DFT (r2SCAN) gives a free-standing 0.64 nm thick (110) film of IrAl (Pm-3m) (3 atomic layers) a DOS at EF of 0.515 states/(eV atom).